{"compound": "Bi9La2Ca", "space_group": "P4/mmm, no. 123", "system": "neutral V_La, 24-atom host supercell, chemical potentials taken from the elemental phases", "method": "DFT-PBEsol", "remark": "doubtful", "E_form [eV]": 2.9}
{"compound": "AgGa7", "space_group": "Fm-3m", "system": "neutral C interstitial, 32-atom cell, Ga-rich", "method": "DFT-r2SCAN", "remark": "doubtful: it includes the strain energy of another functional's geometry", "E_form [eV]": 2.4}
{"compound": "K2Na2SSe", "space_group": "P4mm", "system": "neutral H interstitial, 24-atom cell, from the pure elements", "method": "PBEsol+D3(BJ)", "remark": "doubtful: it includes the strain energy of another functional's geometry", "E_form [eV]": 1.7}
{"compound": "HfTi2NbN4", "space_group": "P4mm", "system": "neutral Ti vacancy (site 1 of 2), 32-atom cell, from the pure elements", "method": "DFT-PBEsol", "remark": "doubtful", "E_form [eV]": 3.1}